Simulation summary

At the r2SCAN + spin-orbit coupling level, ordered GaAs0.25P0.75 in P-43m shows a undoped Seebeck coefficient with scattering by density of states (900 K) of -408 μV/K.
At the r2SCAN + spin-orbit coupling level, hexagonal ZnIn2S4 in P-3m1 (remark: The undoped crystal's own electrons and holes change the coefficient by 10 μV/K or more up to 10¹⁹ per cm³ at 600 K and up to 10²⁰ at 900 K, and the second set's often at heavier doping and lower temperature too. Those values, of which some even have their sign reversed, hang on the gap, and on giving electrons and holes the same relaxation time. r2SCAN usually makes a gap too narrow. HSE06 gives these bands a gap of 1.00 eV) shows a undoped Seebeck coefficient with scattering by density of states (300 K) of -818 μV/K, a undoped Seebeck coefficient with scattering by density of states (600 K) of -403 μV/K and a undoped Seebeck coefficient with scattering by density of states (900 K) of -278 μV/K.
At the r2SCAN + spin-orbit coupling level, AgAuTe in C2/m (remark: The undoped crystal's own electrons and holes change the coefficient by 10 μV/K or more up to 10²¹ per cm³ at 300 K, up to 10²¹ at 600 K and up to 10²¹ at 900 K, and the second set's often at heavier doping and lower temperature too. Those values hang on the overlap, and on giving electrons and holes the same relaxation time. r2SCAN can close a real gap. HSE06 gives these bands no gap) shows a undoped Seebeck coefficient with scattering by density of states (300 K) of -15 μV/K, a undoped Seebeck coefficient with scattering by density of states (600 K) of -27 μV/K and a undoped Seebeck coefficient with scattering by density of states (900 K) of -38 μV/K.
At the HSE06 + spin-orbit coupling level, YMgIn in P-62m shows a undoped Seebeck coefficient with scattering by density of states (300 K) of 13 μV/K, a undoped Seebeck coefficient with scattering by density of states (600 K) of 15 μV/K and a undoped Seebeck coefficient with scattering by density of states (900 K) of 14 μV/K.
At the r2SCAN + spin-orbit coupling level, La3Au3Bi4 in I-43d (remark: The undoped crystal's own electrons and holes change the coefficient by 10 μV/K or more up to 10¹⁸ per cm³ at 300 K, up to 10²⁰ at 600 K and up to 10²⁰ at 900 K, and the second set's often at heavier doping and lower temperature too. Those values, of which some even have their sign reversed, hang on the gap, and on giving electrons and holes the same relaxation time. r2SCAN usually makes a gap too narrow. HSE06 gives these bands a gap of 0.49 eV) shows a undoped Seebeck coefficient with scattering by density of states (300 K) of -631 μV/K, a undoped Seebeck coefficient with scattering by density of states (600 K) of -327 μV/K and a undoped Seebeck coefficient with scattering by density of states (900 K) of -219 μV/K.
At the r2SCAN + spin-orbit coupling level, γ-dysprosium trihydride (remark: The undoped crystal's own electrons and holes change the coefficient by 10 μV/K or more up to 10¹⁹ per cm³ at 300 K, up to 10¹⁹ at 600 K and up to 10²⁰ at 900 K, and the second set's often at heavier doping and lower temperature too. Those values hang on the gap, and on giving electrons and holes the same relaxation time. r2SCAN can close a real gap. In the DFT code and without spin-orbit coupling, HSE06 gives these bands a gap of 0.22 eV) shows a undoped Seebeck coefficient with scattering by density of states (300 K) of 36 μV/K, a undoped Seebeck coefficient with scattering by density of states (600 K) of 36 μV/K and a undoped Seebeck coefficient with scattering by density of states (900 K) of 35 μV/K.
According to HSE06 + spin-orbit coupling, TaRhGe in Pnma has a undoped Seebeck coefficient with scattering by density of states (300 K) of -26 μV/K, a undoped Seebeck coefficient with scattering by density of states (600 K) of -30 μV/K and a undoped Seebeck coefficient with scattering by density of states (900 K) of -28 μV/K.
At the HSE06 + spin-orbit coupling level, wurtzite aluminum antimonide shows a undoped Seebeck coefficient with scattering by density of states (900 K) of 530 μV/K.
At the r2SCAN + spin-orbit coupling level, Th2B2C3 in Pnnm (remark: The undoped crystal's own electrons and holes change the coefficient by 10 μV/K or more up to 10²¹ per cm³ at 300 K, up to 10²¹ at 600 K and up to 10²¹ at 900 K, and the second set's often at heavier doping and lower temperature too. Those values, of which some even have their sign reversed, hang on the overlap, and on giving electrons and holes the same relaxation time. r2SCAN can close a real gap. HSE06 gives these bands no gap) shows a undoped Seebeck coefficient with scattering by density of states (300 K) of -16 μV/K, a undoped Seebeck coefficient with scattering by density of states (600 K) of -28 μV/K and a undoped Seebeck coefficient with scattering by density of states (900 K) of -34 μV/K.
According to HSE06 + spin-orbit coupling, BaAlSiH in P3m1 has a undoped Seebeck coefficient with scattering by density of states (600 K) of -272 μV/K and a undoped Seebeck coefficient with scattering by density of states (900 K) of -337 μV/K.
At the HSE06 + spin-orbit coupling level, 4H-tin(IV) selenide in P6_3mc shows a undoped Seebeck coefficient with scattering by density of states (600 K) of -866 μV/K and a undoped Seebeck coefficient with scattering by density of states (900 K) of -597 μV/K.
According to r2SCAN + spin-orbit coupling, CuNbO3 in C2/m (remark: The undoped crystal's own electrons and holes change the coefficient by 10 μV/K or more up to 10¹⁹ per cm³ at 900 K, and the second set's often at heavier doping and lower temperature too. Those values, of which some even have their sign reversed, hang on the gap, and on giving electrons and holes the same relaxation time. r2SCAN usually makes a gap too narrow. HSE06 gives these bands a gap of 2.19 eV; The holes are so heavy that they may hop rather than move in bands, which the calculation assumes) has a undoped Seebeck coefficient with scattering by density of states (600 K) of -862 μV/K and a undoped Seebeck coefficient with scattering by density of states (900 K) of -562 μV/K.